DFT results

CaV0.75Ti0.25O3 (space group Pnma), random alloy by r2SCAN+U -> cell volume per atom 10.9 Å^3/atom
rock-salt ScSb (space group Fm-3m), (100) surface, ending in ScSb over ScSb by r2SCAN+rVV10 -> change in distance of the outermost Sc atoms from the slab midplane on relaxation -0.12 Å, change in distance of the outermost Sb atoms from the slab midplane on relaxation 0.12 Å
Sr4IrO6 (space group R-3c), (10-11) surface, ending in Sr over 2 O, from the bulk band edges by HSE06 -> valence band maximum below the vacuum level 3.86 eV
C16H6O8Pb2 (space group C2/m, #12), substitutional S impurity at the O site, on the 8j site with fractional coordinates 0.2, 0.19, 0.79 by r2SCAN+rVV10 with HSE06 band edges -> charge-state transition level (+/0) referenced to the VBM 0.36 eV, charge-state transition level (+/0) under the CBM 2.89 eV, charge-state transition level (0/−) referenced to the VBM 2.92 eV, charge-state transition level (0/−) under the CBM 0.33 eV
Ba2Bi3(011) surface (space group Immm, #71), terminated by half a plane of Bi over Ba by r2SCAN+rVV10 -> direction-averaged surface stress (tensile positive) 0.5 N/m
Zr4Fe2N (space group Fd-3m), dilute Ta solute by r2SCAN (remark: it replaces Zr) -> enthalpy of solution at saturation -0.49 eV, solute-induced volume change -4.0 Å³ per solute atom
open-framework Si (Si24), self-localized electron by r2SCAN (remark: no self-trapped carrier was found) -> polaron self-trapping energy 0.00 eV
YAsP4 (space group P21/m), (010) surface, ending in P over P and P and, on the other side, ending in YAs over P by r2SCAN -> mean surface energy γ 0.91 J/m², E − E_VBM of occupied surface states 0.33 eV, mean surface stress (fxx + fyy)/2 (tension positive) 1.0 N/m
Y2Hf2O5Se2 (space group I4/mmm), Mg on Y's site by HSE06 (remark: further charges may be stable) -> charge-state transition level (0/−) referenced to the VBM 0.04 eV, charge-state transition level (0/−) under the CBM 3.06 eV
AlPS4 (space group P-42c), S on Al's site, in the growth that favours it most by r2SCAN+rVV10 with HSE06 band edges -> defect formation energy at the valence band maximum (q = +1) 0.90 eV, defect formation energy at the valence band maximum (q = 0) 1.43 eV, defect formation energy at the valence band maximum (q = -1) 2.93 eV
Ni2FeO4(110) surface (space group Fd-3m, #227), terminated by half a plane of O over half a plane of Ni, half a plane of O and NiFeO2 by r2SCAN -> surface formation energy 1.66 J/m²
Fe3Co(001) surface (space group Cmcm, #63), terminated by Fe3Co over Fe3Co by r2SCAN -> work function φ 4.92 eV
SrZr0.75Ru0.25O3 (space group Pnma), random alloy by r2SCAN -> mean absolute spin magnetic moment within Ru atomic spheres 1.14 μB
beta-Si3N4, P interstitial by HSE06 (remark: further charges may be stable) -> photoluminescence linewidth at room temperature for recombination of a valence-band hole with the defect in charge state -1 0.64 eV
CaSnO3 (space group Imma), (121) surface, ending in 2 O over O, from the bulk band edges by r2SCAN -> electron affinity χ 3.80 eV
SrRuO3(001) surface (space group C2221, #20), terminated by SrO over O and Ru by r2SCAN -> work function φ 2.69 eV [expt.: SrRuO3 (Pnma): work function 5.3 eV (approximate value)]
Sr2ZnP2 (space group Ibam, #72), H interstitial by DD-RSH-CAM -> charge-state transition level (+/−) referenced to the VBM 1.04 eV, charge-state transition level (+/−) under the CBM 0.57 eV
CsSmMnSe3 (space group Cmcm), (010) surface, ending in Cs over 2 Se by r2SCAN+rVV10 -> change in distance of the outermost Cs atoms from the slab midplane on relaxation -0.40 Å
AgGeSbO5 (space group C2/c, #15), substitutional Si impurity at the Sb site, at the chemical potential limit most favorable to the defect by r2SCAN with HSE06 band edges (remark: further charges may be stable) -> defect formation energy at the valence band maximum (q = 0) 2.32 eV, defect formation energy at the valence band maximum (q = -1) 3.52 eV
Mg2SnSiAs4(001) surface (space group I-4, #82), terminated by half a plane of MgSn over 2 As, from the bulk band edges by r2SCAN+rVV10 -> electron affinity χ 3.91 eV
beta-Ga2O3, complex formed by a substitutional Ca impurity at the Ga site and a substitutional C impurity at the O site by HSE06 -> metastable charge-state transition level (0/−) referenced to the VBM 3.99 eV, metastable charge-state transition level (0/−) under the CBM 0.19 eV, metastable charge-state transition level (−/2−) referenced to the VBM 3.37 eV, metastable charge-state transition level (−/2−) under the CBM 0.81 eV
monoclinic HfO2, complex formed by a substitutional Ta impurity at the Hf site and a substitutional Sn impurity at the Hf site by PBE0 (remark: some electrons of Sn_Hf–Ta_Hf(-2) may be the host's own) -> E_bind (Sn_Hf′′ + Ta_Hf^{×} ⇌ (Sn_Hf–Ta_Hf)′′, isolated defects minus complex) 0.17 eV
Au2AgAl (space group P4/mmm), (001) surface, ending in half a plane of Ag over Au by r2SCAN -> change in distance of the outermost Ag atoms from the slab midplane on relaxation -0.27 Å
Cr0.75Mn0.25Au4 (space group I4/m), random alloy by r2SCAN -> cell volume per atom 17.1 Å^3/atom
Ag4Cu3F10(001) surface (space group I4/mmm, #139), terminated by AgF over CuF2 and AgF by r2SCAN -> work function φ 4.90 eV
L1₂-ordered Pt3Ag, single silicon impurity atom by r2SCAN (remark: it replaces Ag) -> enthalpy of solution at saturation 1.16 eV, solute-induced volume change -4.1 Å³ per solute atom
orthorhombic BaF2 (space group Pnma), interstitial Li by DD-RSH-CAM (remark: further charges may be stable) -> charge-state transition level (+/0) referenced to the VBM 11.03 eV, charge-state transition level (+/0) under the CBM 1.51 eV
Li3TlTiS4 (space group P-43m, #215), substitutional Mg impurity at the Li site, at the chemical potential limit most favorable to the defect by r2SCAN+rVV10 with HSE06 band edges -> energy of defect formation with the Fermi level at the gap centre 0.40 eV
Mg2Mo3O8 (space group P63mc, #186), H interstitial by r2SCAN with HSE06 band edges -> unpaired electron count at charge +1 0.00, unpaired electron count at charge 0 1, unpaired electron count at charge -1 0.00
4H-SiC (space group P63mc), As on Si's site next to Cl on C's site by r2SCAN -> charge-state transition level (3+/2+) referenced to the VBM 0.49 eV, charge-state transition level (2+/+) referenced to the VBM 1.78 eV, charge-state transition level (+/0) referenced to the VBM 2.11 eV, charge-state transition level (0/−) referenced to the VBM 2.62 eV
C14H16Ag2F6N6O8S2(20-1) surface (space group C2/m, #12), terminated by F over C, 2 F, 2 O, S, 2 H, OH, O, H, 2 H, CH2 and 3 C by r2SCAN+rVV10 -> change in distance of the outermost F atoms from the slab midplane on relaxation -0.29 Å
zinc-blende AlAs (space group F-43m), O on As's site by HSE06 -> photoluminescence linewidth at room temperature for recombination of a conduction-band electron with the defect in charge state +1 0.42 eV